NbPtS4 (No. 10) / GFN1-xTB (tight binding) / density of states within about 0.2 eV of the Fermi level: 0.897 states/eV per atom